{"compound": "monoclinic AlCe₂O₆V", "space_group": "P2₁/c", "system": "U: 5, valence: 3", "method": "r²SCAN+U, with Ce³⁺ and U = 5 eV", "band gap with the 4f electrons by r2SCAN+U [eV]": 1.34}